Compound, Space group, Method, Remark, Formation energy per atom [eV atom⁻¹]
rhombohedral FeNb₃Ti₂, R3̄m, HSE06 hybrid DFT, -, 0.22
orthorhombic AuPtLa₂, Amm2, GGA-PBEsol, -, -0.94
BeCdSn2Sb4, I-42m, revTPSS, doubtful: it includes the strain energy of another functional's geometry, 0.04
rhombohedral CdMg₃TeS₃, R3m, GGA-PBEsol, -, -1.06
Mn2FeSi, F-43m, HSE06 hybrid DFT, not the ground state; doubtful, 0.14
cubic Zn₃MgS₄, P4̄3m, GGA-PBEsol, -, -0.95
tetragonal CoTa₄Si, I422, LAK, doubtful: it includes the strain energy of another functional's geometry, -0.38
tetragonal Al₂CuLiS₄, I4̄, r2SCAN+D4, doubtful: it includes the strain energy of another functional's geometry, -1.27
monoclinic BiIn₆Ca₃Sb₂, C2/m, r2SCAN meta-GGA, -, -0.48
Zn3InGaSe6, R3m, optB88-vdW, doubtful: it includes the strain energy of another functional's geometry, -0.57
tetragonal CuSrGe₂Si, I4mm, r2SCAN meta-GGA, -, -0.33
BiSbIn2S6, Pm, r2SCAN meta-GGA, -, -0.56